Simulation summary

With HSE06 hybrid DFT, we obtain for chalcopyrite CaGeN₂ a theoretical energy gap of 4.0 eV.